Calculated properties

crystal  system  functional  remark  result
amorphous In-Ga oxide (In:Ga = 1:2)  Ga atom (neighbours O at 1.80, 1.80 and 1.85 Å; nearest metal Ga at 3.18 Å; 1.88 Å from the defect) at an O vacancy with one H 3.7 Å away (charge 0; as H on metal; the missing O was bonded to 3 Ga; the metals nearest to the vacant site are Ga at 1.8 Å, Ga at 1.9 Å, In at 2.7 Å, Ga at 2.9 Å and Ga at 3.8 Å)  LAK on r2SCAN geometries  a learned potential made the glass; this form is never the stable one in HSE06  net s spin on the atom (in its PAW sphere) 0.012 electrons; net p spin on the atom (in its PAW sphere) 0.019 electrons; net d spin on the atom (in its PAW sphere) 0.009 electrons
amorphous InGaZnO_x (In/Ga/Zn molar ratio 4/2/3)  H atom (neighbours Ga at 1.69 Å (which has 4 O), In at 1.91 Å (3 O); nearest O at 2.60 and 2.64 Å) at an O vacancy holding one H (charge 0; as H on metal; the missing O was bonded to 2 In and 1 Zn; nearest metals Zn at 1.9 Å, In at 1.9 Å, In at 2.9 Å, In at 2.9 Å and Ga at 3.2 Å)  r2SCAN  a learned potential made the glass; this form is never the stable one in HSE06  net s spin on the atom (in its PAW sphere) 0.039 electrons